Computed values

| compound | symmetry | method | enthalpy of formation [eV atom⁻¹] |
|---|---|---|---|
| MgCaF4 | P4/mmm | LDA | -3.9 |
| Ta3SbO10 | Pm | PBE | -2.4 |